Calculated properties

(-111)-oriented monoclinic ZrO2 after surface hydroxylation (4.5 × 10¹⁴ OH/cm² in bridging sites), C atom (in C5H5Zr; bonded to H, 2 C and Zr; one of 5 alike) of the adsorbed product of the step O-H* + (O)2Zr(C5H5)(NMe2)* → (O)3Zr(C5H5)* + HNMe2 (earlier: ZrCp(NMe2)3 binds at O-H and loses NMe2 as HNMe2, then the grafted group loses NMe2 as HNMe2 to another O-H), θ = 0.75 nm⁻² by PBEsol ΔSCF on r2SCAN+rVV10 geometries (remark: not checked against measurements; the product may have lower forms) → carbon 1s core-level binding-energy shift relative to carbon bonded to H, 2 carbon and Zr in gaseous cyclopentadienyltris(dimethylamino)zirconium -0.31 eV